Calculated properties

AlF3 in amorphous form, reaction Al(Me2amd)3* → Al vacancy + Al(Me2amd)3(g) (Me2amd = N,N'-dimethylacetamidinate) at a top Al atom (originally bonded to 5 F), surface unit cell of 1.39 nm²; RPBE//r2SCAN+rVV10 (remark: not checked against measurements; a state may be metastable; one site of one small amorphous model); energy to desorb the etch product: 0.54 eV
amorphous SiO2 film surface with an areal OH density of 4.1/nm², reaction O-H* + Si2Cl6 → O-Si(SiCl3)Cl2* + HCl, 1.45 nm² surface unit cell; ωB97M-V//r2SCAN+rVV10 (remark: not checked against measurements; one patch of a glass that a learned potential made; the slab has a lower form); reaction energy to the adsorbed products, relative to the separated reactants: -0.98 eV; reaction energy to the fully separated products, referenced to the separated reactants: -0.65 eV; energy required to desorb the gaseous product: 0.33 eV
hydroxylated bixbyite In2O3(111), with 3.4 bridging OH per nm², after adsorbing 2.3 HF per nm², 1.78 nm² cell; r2SCAN+rVV10 (remark: a rebuilt layer, which a real surface needn't reach); mean net atomic charge (Bader) of added H with 1 O neighbours: 0.63 e; mean length of the H-O bonds formed by added H with O coordination number 1: 0.982 angstrom
p(2×2)-reconstructed Si(100) slab (initially adsorbate-free, tilted dimers) with HF added at an areal density of 0.8 nm⁻², recoil ejection of F from the surface, outward normal impulse on an outermost fluorine atom bound to 1 surface silicon atom, 1.18 nm² simulation cell at 0 K; r2SCAN molecular dynamics (remark: this method missed its lab check on differences between elements' cohesive energies); Eth for recoil ejection: 6.72 eV; recoil threshold energy normalised by the frozen-atom removal energy: 1.16
fluorinated α-Al2O3(0001), with 10.2 F per nm², ligand transfer F* + AlCl(CH3)2 → CH3* + AlFCl(CH3), which hands CH3 to a top Al atom (originally bonded to 2 O and 2 F), 1.37 nm² cell; rev-vdW-DF2//r2SCAN+rVV10 (remark: r2SCAN+rVV10 missed its lab check on barriers; a higher saddle may lie on the way; the starting site has a lower form); E(TS) − E(adsorbed state): 0.67 eV; ΔETS (relative to the separated reactants): -0.77 eV; transition-state energy relative to the adsorbed products: 0.42 eV; largest cumulative energy rise from any state to a later one on the reaction and desorption pathway: 1.12 eV
amorphous indium gallium zinc oxide with an atomic ratio of In:Ga:Zn = 1:3:6, Zn atom (with a share of the trapped electrons; neighbours O at 1.93 and 1.98 Å; nearest metal Zn at 2.47 Å; 1.63 Å from the defect) at an O vacancy holding one H (charge -1; as H on metal; the missing O was bonded to 1 Ga and 3 Zn; nearest metals Zn at 1.4 Å, Zn at 1.4 Å, Zn at 1.6 Å, Zn at 3.4 Å and Zn at 3.4 Å); LAK on r2SCAN geometries (remark: such values missed their lab check; a learned potential made the glass; metals trap two of the electrons, and in HSE06 such forms are almost never as stable as charge +1); ⁶⁷Zn quadrupolar coupling constant C_Q: 45.3 MHz; electric-field-gradient (EFG) asymmetry η: 0.35
the reaction CH3CCH* → CH2CCH* + H* on Ru/Si-terminated CsCl-type RuSi(110); r2SCAN+rVV10//rev-vdW-DF2 (remark: the same calculation in rev-vdW-DF2 missed its lab check); Ea from the adsorbed reactant: 0.67 eV; ETS − E(gas-phase reactant): -1.23 eV
CoH(PF3)4 on the (0001) surface of cobalt; rev-vdW-DF2 (remark: this method missed its lab check on binding energies); harmonic free energy of adsorption at 10 Pa and 200 °C: 0.81 eV; harmonic free energy of adsorption at 10 Pa and 300 °C: 1.08 eV; harmonic free energy of adsorption at 10 Pa and 400 °C: 1.35 eV